Computed values

LuTl₃ (Pm3̄m, #221) | r²SCAN | net spin moment: 0.00 μ_B/atom
Ti₂TcAl (P4/mmm, #123) | r²SCAN | net spin moment: 0.00 μ_B/atom
NbOBr₂Cl (C2, #5) | r2SCAN+rVV10 | net spin moment: 0.00 μ_B/atom
Sc3RhPt2Sn3 (P-62m) | r²SCAN | net spin moment: 0.00 μ_B/atom
half-Heusler TaPtGa | r²SCAN | net spin moment: 0.00 μ_B/atom
Sr₂MnI₂F₄ (I4/mmm, #139) | r2SCAN+rVV10 | net spin moment: 0.00 μ_B/atom
delafossite AgLuO₂ | GGA-PBE | net spin moment: 0.00 μ_B/atom
Rb₂AuI (P6̄m2, #187) | GGA-PBE | net spin moment: 0.00 μ_B/atom
Zr₂Pd₂Sn (P4₂/mnm, #136) | r²SCAN | net spin moment: 0.00 μ_B/atom
CrTiS₂ (P6₃/mmc, #194) | r²SCAN | net spin moment: 0.00 μ_B/atom
CsKBe₂O₃ (C2/m, #12) | r2SCAN+rVV10 | net spin moment: 0.00 μ_B/atom
LiRhH (P4/mmm, #123) | r²SCAN | net spin moment: 0.07 μ_B/atom
WReB (P4/mbm) | r²SCAN | net spin moment: 0.00 μ_B/atom
ThMgAl (P6̄2m, #189) | r²SCAN (remark: the magnetic order is undecided) | net spin moment: 0.05 μ_B/atom
Ruddlesden–Popper Na₂Eu₂Ti₃O₁₀ | r²SCAN | net spin moment: 0.71 μ_B/atom
Ta₃Rh₂IrSn₃ (Imm2, #44) | r²SCAN | net spin moment: 0.00 μ_B/atom
LiMgRhCl₆ (R3, #146) | r²SCAN | net spin moment: 0.00 μ_B/atom
La₂MgVO₆ (R3̄, #148) | r2SCAN+U | net spin moment: 0.10 μ_B/atom
Li₂CdSiS₄ (I4̄2m, #121) | HSEsol | net spin moment: 0.00 μ_B/atom
CoMn₂TaO₆ (P1, #1) | r²SCAN | net spin moment: 0.00 μ_B/atom
Gd₂Os₂Al (Cmmm, #65) | GGA-PBE | net spin moment: 0.00 μ_B/atom
Cu₂GaAlS₄ (P4̄m2, #115) | r2SCANh | net spin moment: 0.00 μ_B/atom
FeNi₆Ga (P4/mmm, #123) | r²SCAN | net spin moment: 0.80 μ_B/atom
Li2SrAs2 (I4/mmm) | r2SCAN+rVV10 | net spin moment: 0.00 μ_B/atom